Calculated properties

r2SCAN+rVV10 predicts that Ti2V3P5 [P63/mmc] has a ΔH_f of -1.05 eV per atom.